DFT results

MoSi2-type Cr₂Al, substitutional vanadium impurity at the Al site, 1 in every 9 substituted | r2SCAN | electronic DOS in a window of about ±0.4 eV centered on the Fermi energy 0.697 states/eV per atom
B2 PdAl (space group Pm3̄m), Hf_Pd defect, 6.25% Hf doping | r2SCAN | electronic DOS in a window of about ±0.4 eV centered on the Fermi energy 0.404 states/eV per atom